crystal  symmetry  case  method  remark  result
α-cristobalite SiO2(101) with 4.9 single silanols per nm²  -  band of the bend of OH bonded to Hf (2 modes per cell) at the reacting site before the step Hf-O-H* + SiH3(NiPr2) → Hf-O-SiH3* + HNiPr2 (earlier: HfCl4 binds at O-H and loses Cl as HCl, then H2O replaces the grafted group's Cl with OH, releasing HCl (three times)), 1.6 nm² cell  r²SCAN+rVV10  less sure, as it couples to atoms that were held  share of the named motion in the band 61 %
Co(iPr-dad)2/purge/SiH₃Cl/purge thermal ALD sequence for CoSi₂ on CoSi₂(111) (Si termination)  -  doses: 10 Pa for 2 s then 100 Pa for 10 s, with 5 s purges, iPr-dad: 1,4-diisopropyl-1,4-diazabutadiene  a mean-field microkinetic model on optB88-vdW//rev-vdW-DF2 (worse than guessing on published processes)  this model missed its lab check; growth from the precursor alone may be false; the model has no sink for the precursor's carbon, so any that stays limits growth; no growth of CoSi2, with solid Si3N4 favoured; that may be false, as this functional puts deposition too far uphill; not yet steady  net Co growth per cycle (400 °C) 0.0070 atoms/nm²; net Si growth per cycle (400 °C) 0.014 atoms/nm²
neutral K atom interacting with a neutral Tc atom in vacuum  -  lowest electronic state found, spin-unrestricted  scalar-relativistic r²SCAN  -  net number of unpaired spins (2.4 Å apart) 4; net number of unpaired spins (2.6 Å apart) 4
SiC  P63mc  P on C's site at the triple Shockley stacking fault (5,3) on (0001), 4H polytype, Zhdanov numbers counted towards the Si face, charge +1  HSE06 on r²SCAN geometries (VASP)  not checked against measurements; uncertain by about 0.01 eV from the potential step across the fault  segregation energy (on the site nearest the fault plane, negative if bound, from the bulk's cubic site, from the side of the polar fault on which the guest's energy is lower) 0.228 eV; segregation energy (on the lowest site near the fault, negative if bound, from the bulk's cubic site, from the side of the polar fault on which the guest's energy is lower) 0.100 eV
InGaZnO4  P2/m  interstitial O, Ga and Zn ordered in rows, charge +1, spin 1/2, about Cs symmetry, nucleus: In with 6 O at 2.14 to 2.26 Å, 5.71 Å from the atom with the most spin, mean of 2 alike  HSE06  the state is in doubt  quadrupole coupling eQVzz/h of ¹¹⁵In 198 MHz; field-gradient asymmetry η 0.56; net spin on the atom (in its Voronoi cell) 0.000 electrons
monoclinic gallium(III) oxide  -  oxygen vacancy, charge 0, on the O site with 3 Ga at 1.84 to 1.94 Å, atom: O with 3 Ga at 1.84 to 1.96 Å, 2.8 Å from the defect  HSE06 ΔSCF on r²SCAN geometries  such values missed their lab check  core-level O 1s binding-energy shift (relative to the same site in the perfect crystal) 0.18 eV; core-level O 1s binding-energy shift (relative to the mean over O's sites in the perfect crystal) -0.05 eV
W-for-Ta substitution in amorphous Ta₅₀Si₂₀N₃₀  -  mean over sites  r2SCAN  not checked against measurements; a learned potential made the glass; sites were chosen for an easy hop of the host's atom  binding energy to a neighbouring Ta vacancy (positive if they attract) -0.17 eV
bixbyite indium(III) oxide  -  -  PBEsol (partly with r²SCAN force constants) + Boltzmann transport (3- and 4-phonon and isotope scattering)  not checked against measurements  lattice thermal conductivity at 300 K (free paths limited by boundaries to 20 nm) 3.64 W/(m K); lattice thermal conductivity at 300 K (free paths limited by boundaries to 100 nm) 6.13 W/(m K); lattice thermal conductivity at 300 K (free paths limited by boundaries to 1000 nm) 10.3 W/(m K)
HfSiO₄ (hafnium orthosilicate)  I4₁/amd  defect pair of nitrogen replacing oxygen and a hydrogen interstitial defect, charge +1, spin 1/2, about C1 symmetry, nucleus: Si with 3 O at 1.60 to 1.61 Å and 1 N at 1.75 Å, 1.75 Å from the atom with the most spin  HSE06  this charge is never the stable one  net spin on the atom (in its Voronoi cell) -0.002 electrons; net s spin on the atom (in its PAW sphere) -0.003 electrons; net p spin on the atom (in its PAW sphere) -0.008 electrons; net d spin on the atom (in its PAW sphere) 0.002 electrons
an isolated pair of neutral P and Sb atoms  -  lowest electronic state found, the interaction energy over the bare nuclei's repulsion  scalar-relativistic r²SCAN  not checked against measurements  screening function (0.7 Å apart) 0.0323; screening function (0.8 Å apart) 0.0224; screening function (0.9 Å apart) 0.0158; screening function (1 Å apart) 0.0114; screening function (1.1 Å apart) 0.00832; screening function (1.2 Å apart) 0.00609
Hf₀.₅Zr₀.₅O₂ (polar orthorhombic Pca2₁) doped with Sc on 6.25% of the cation sublattice and charge-balanced by vacancies on 1.56% of O sites  -  (001) film at +1% biaxial strain, one quasi-random Hf15Zr15Sc2O63 cell, uniform polarization reversal with the polar and spacer layers swapping roles  r2SCAN  not checked against measurements  switching barrier 28.6 meV per formula unit; energy of the reversed state relative to the start, with the dopants left in place 8.7 meV per formula unit; spontaneous polarization (half the charge switched along c) 44.5 μC/cm²
cyclo[C(CH₂CH₃)(SiH)CHCHCHCH] adsorbed on the Ni-terminated (100) surface of δ-Ni₂Si (lattice axes b < a < c)  -  -  r²SCAN+rVV10//rev-vdW-DF2  the same calculation in rev-vdW-DF2 missed its lab check  formation energy (against CH4(g), SiH4(g) and H2(g)) 5.13 eV